compound & case & theory & remark & result \\
\hline
the gas-phase reaction Al(CH3CH(CH2)CH3)2Br → AlH(CH3CH(CH2)CH3)Br + CH3C(CH2)CH3 & - & rev-vdW-DF2//PBE0-D3(BJ) & the same calculation in ωB97M-V missed its lab check on main-group barriers; the saddle lies below the separated products & activation enthalpy of an individual reaction step at 298 K 89.6 kJ/mol \\
hydroxylated monoclinic ZrO2(-111), with 4.5 bridging OH per nm² & H2O adsorbed on a full inhibitor layer of bis(dimethylamino)dimethylsilane (bound by SiMe2(NMe2)2 + H* → SiC4H12N* + C2H7N; 2.3 per nm²), 1.33 nm² cell & optB88-vdW//r2SCAN+rVV10 & r2SCAN+rVV10 missed its lab check on layers' densities and losses & molecular adsorption energy (negative if bound) -0.96 eV \\
gas-phase reaction LaCp3(thf) → LaCp3 + THF & thf: tetrahydrofuran & r2SCAN-D4//PBE0-D3(BJ) & not checked against measurements & bond dissociation enthalpy (BDE) at 298 K 72.9 kJ/mol \\
Al/Ni-terminated NiAl(110) with one Ni atom 2.1 Å below the surface replaced by Sc & - & rev-vdW-DF2 & - & vertical offset of Sc above the highest atoms of the clean substrate -1.75 Å; Sc offset from the lattice site 0.39 Å; distance from the scandium atom to its nearest nickel neighbor 2.55 Å; distance from the scandium atom to its nearest aluminum neighbor 2.66 Å; Bader charge on Sc 1.16 e; max. host atom displacement 0.53 Å \\